First-principles data

EV93 predicts that the Cd3S2Te(100) surface (Imm2) (6.4 Å film) has an ionization potential of 5.32 eV.
r²SCAN gives the CdLiRbS2(010) surface (C2/m) (4.2 Å film) an ionization potential of 5.01 eV.
N12-SX predicts that the (10-11) surface of tin sesquiselenide (Sn2Se3) (R-3c) (5.8 Å film) (remark: doubtful: this k-mesh is coarse for a metal) has an ionization potential of 5.33 eV.
r²SCAN+D3(BJ) predicts that the Ag2GeS2Te(010) surface (Imm2) (17.8 Å film) has an ionization potential of 5.15 eV.
rVV10 gives a sheet of CI2Y2 (P-3m1) (2 layers) an ionization potential of 5.22 eV.
r²SCAN gives the (010) surface of strontium metatantalate (SrTa2O6) (C2/m) (3.9 Å film) an ionization potential of 7.35 eV.
LDA predicts that the orthorhombic ClO4Tl(001) surface (3.7 Å film) has an ionization potential of 7.32 eV.
MS1 predicts that the (10-10) surface of thallium nitrite (TlNO2) (P3121) (15.9 Å film) (remark: doubtful: the cells may differ in a second way, such as a distortion that only some of them made, so their differences needn't come from the stated change) has an ionization potential of 5.40 eV.
HSE03 gives the Cs2I4Mg(100) surface (I4/mmm) (14.5 Å film) an ionization potential of 5.61 eV.
r²SCAN gives the Cs2PdTe2(100) surface (Immm) (4.1 Å film) an ionization potential of 3.49 eV.
HSE12 gives the BeCdTe3Zn(11-20) surface (P3m1) (8.5 Å film) an ionization potential of 5.98 eV.
revTPSS predicts that the MoN3Y(010) surface (P21/m) (7.3 Å film) has an ionization potential of 4.17 eV.
LDA gives the (001) surface of Ba2GeO4 (I4/mmm) (6.5 Å film) an ionization potential of 3.31 eV.
vdW-DF-cx gives a (100) film of Pb2SnS3 (about 8 Å thick ({110} on the underlying cubic axes)) an ionization potential of 4.51 eV.
HSEsol predicts that the (11-20) surface of In2AlNAs2 (P3m1) (7.9 Å film) has an ionization potential of 5.51 eV.
TM predicts that a sheet of PdTeI2 (P21/m) (2 layers) has an ionization potential of 5.54 eV.
BLYP+D3(BJ) gives the Cs2I6Po(111) surface (Fm-3m) (20.3 Å film) an ionization potential of 5.19 eV.
r²SCAN predicts that the Al5AsP2Sb2(100) surface (Imm2) (8.2 Å film) has an ionization potential of 5.53 eV.
mTASK predicts that the AsAuTe(001) surface (C2/m) (6.6 Å film) has an ionization potential of 4.58 eV.
HSE predicts that the F6Mn2Sr(010) surface (C2/m) (4.1 Å film) (remark: not the ground state) has an ionization potential of 6.70 eV.
TASK predicts that the Br2K(010) surface (C2/m) (7.4 Å film) has an ionization potential of 6.16 eV.
GGA-PBEsol predicts that a Ga_{B} center in a sheet of boron monoselenide (BSe) (1 in 32) has an ionization potential of 5.66 eV.
vdW-DF2 predicts that the CdHK2Sb(100) surface (P21/m) (21.2 Å film) has an ionization potential of 2.67 eV.
vdW-DF-C09 predicts that the (100) surface of YRuO3 (Pnma) (5.8 Å film) (remark: doubtful) has an ionization potential of 4.41 eV.
TM gives the Cd4HgS4Se(100) surface (Imm2) (8.3 Å film) an ionization potential of 5.74 eV.
r²SCAN predicts that the Cl6K2LiSc(100) surface (I4/m) (3.4 Å film) has an ionization potential of 6.74 eV.
r²SCAN predicts that the (010) surface of Al2BAs3 (Imm2) (22.8 Å film) has an ionization potential of 4.84 eV.
r²SCAN+SOC predicts that the (11-20) surface of LaPdP (P63/mmc) (8.5 Å film) has an ionization potential of 3.26 eV.
r²SCAN+D4 gives the CdMg2S2Se(100) surface (Cmc21) (12.3 Å film) an ionization potential of 6.43 eV.
HSE12s predicts that a sheet of F8MgSb2 has an ionization potential of 7.84 eV.
GGA-PBEsol gives Sn substituting for Pb in a sheet of PbI2 (1 in 12) an ionization potential of 6.02 eV.
GGA-PBEsol gives the (0001) surface of magnesium orthovanadate (Mg3V2O8) (R-3m) (13.7 Å film) an ionization potential of 6.97 eV.